First-principles data

[r2SCAN+rVV10] hydroxylated monoclinic HfO2(-111), with 2.3 terminal OH, 2.3 bridging OH and 2.3 H2O per nm², reaction O-H* + SiMe3(NMe2) → O-SiMe3* + HNMe2 (first ligand exchange), 1.31 nm² cell (remark: this method missed its lab check on barriers; a higher saddle may lie on the way; a lower path may exist; includes a rearrangement after desorption): overall barrier (largest rise from any state to a later one, desorption included) = 0.55 eV
[PBEsol + harmonic transition-state theory on rescaled r2SCAN geometries and vibrations] Ti (P63/mmc), F migration by the interstitial mechanism, in the fastest direction, nearly isotropic (remark: not checked against measurements): log10 of the diffusivity in m²/s (100 °C) = -24.8, log10 of the diffusivity in m²/s (400 °C) = -16.2, log10 of the diffusivity in m²/s (800 °C) = -12.2, activation energy of diffusion (Arrhenius slope at 400 °C) = 1.42 eV, log10 of the diffusion prefactor D0 in m²/s (400 °C) = -5.6
[r2SCAN+rVV10] amorphous SiO2 surface with 4.1 OH groups per nm², band of the antisymmetric C-H stretch of CH3 bonded to N (the lower in wavenumber of 2 such; 3 modes per cell) at the reacting site before the step O-H* + O-Hf(NEtMe)3* → (O)2Hf(NEtMe)2* + HNEtMe (earlier: Hf(NEtMe)4 binds at O-H and loses NEtMe as HNEtMe), 1.5 nm² cell (remark: one small patch, and a learned potential made the glass): mean length of the stretching bonds = 1.100 Å, Cartesian force constant between the bond's two atoms (along the bond) = 27.9 eV/Å²
[PBEsol ΔSCF on r2SCAN geometries] orthorhombic Hf0.5Zr0.5O2 between TiN(111) electrodes with 5.6 more O per nm², added O atom (bonded to 6 Ti at 2.12 to 2.25 Å; 1.1 Å into the electrode from the electrode's outer plane that the polarization points towards) at O on N's site (1.1 Å into the electrode from the electrode's outer plane that the polarization points towards) in a stack (remark: atoms' shifts narrowly missed their lab check; one small model of the interface; the oxide has a head-to-head domain wall; the shift's zero is unsure by a few tenths of an eV; includes this model's interface dipole): core-level O 1s binding-energy shift (relative to the mean line 3 to 5.5 Å from the metal in the orthorhombic Hf0.5Zr0.5O2 without the defect) = 0.32 eV, initial-state part of the O 1s shift (relative to the mean line 3 to 5.5 Å from the metal in the orthorhombic Hf0.5Zr0.5O2 without the defect) = 0.95 eV, final-state (screening) part of the O 1s shift (relative to the mean line 3 to 5.5 Å from the metal in the orthorhombic Hf0.5Zr0.5O2 without the defect) = -0.63 eV
[PBEsol + spin-orbit coupling + Landauer transport] O-doped Σ7 (321)[-111] symmetric tilt grain boundary of bcc W, interstitial, 2.66 solute atoms per nm² (remark: the same calculation in r2SCAN missed its lab check on pure metals' clean boundaries; may not be converged): specific resistance added to the clean boundary's = 0.45 fΩ m², specific resistance = 1.74 fΩ m², mean electron reflection probability = 57.4 %, Landauer conductance per area = 0.3303 ×10¹⁵ S/m²
[PBE0-D3(BJ)//ωB97X-D3(BJ)] gas-phase reaction e + Mo(C6H6) → C6H6⁺ + Mo + 2e (remark: not checked against measurements): thermochemical threshold energy at 0 K = 10.00 eV
[optB88-vdW//rev-vdW-DF2] H-transfer step from adsorbed CH3CH2CH3 to the Mo(321) surface, CH3CH2CH3* → CH3CH2CH2* + H* (remark: the same calculation in rev-vdW-DF2 missed its lab check): activation barrier from the adsorbed reactant = 0.60 eV, energy of the transition state relative to the gas-phase reactant = 0.06 eV
[ωB97M-V//r2SCAN+rVV10] 4H-SiC (11-20) surface with the remaining sites H-covered, reaction SiHCl3(g) → SiHCl2* + Cl* (dissociative adsorption; SiHCl2 goes to the C atom and Cl to the Si atom) at two bonded surface atoms (bare Si and bare C), 1.07 nm² cell (remark: not checked against measurements): adsorption energy before reaction (negative if bound) = -0.64 eV, reaction energy (from the separated reactants to the product) = -2.66 eV
[r2SCAN+rVV10] a free-standing (101) film of 6 cation layers cut from tetragonal (P42/nmc) HfO2, indexed on a 3.6 × 3.6 × 5.2 Å cell, bare, doped with 2 Sm for Hf and 1 O vacancy per 45 Å² cell, dopants in the second cation layer (remark: this method missed its lab check; the doped film is only metastable; the doped film is only metastable with the dopants in the middle): segregation energy from the film's middle (negative if favorable) = -0.505 eV per Sm
[optB88-vdW//r2SCAN+rVV10] hydroxylated monoclinic ZrO2(-111), with 4.5 bridging OH per nm², carrying the product of Mo(CO)6 → Mo(CO)5* + CO, H2 adsorbed, 1.33 nm² cell (remark: not checked against measurements): molecular adsorption energy (negative if bound) = -0.20 eV
[PBEsol on HSE06 geometries] rutile TiO2 (P42/mnm), F on O's site, charge 0, spin 1/2, about Cs symmetry, nucleus: O with 3 Ti at 1.88 to 2.02 Å, 2.02 Å from the atom with the most spin: isotropic ¹⁷O hyperfine coupling a = 5.02 MHz, axial ¹⁷O hyperfine coupling b (A∥ = a + 2b) = -2.15 MHz, net spin on the atom (in its Voronoi cell) = 0.012 electrons
[r2SCAN+rVV10//rev-vdW-DF2] splitting of chemisorbed CHOH into adsorbed HCO and a hydrogen adatom on Si-terminated C54-type TiSi2(111) (remark: not checked against measurements): reaction energy (each species adsorbed separately) = -0.81 eV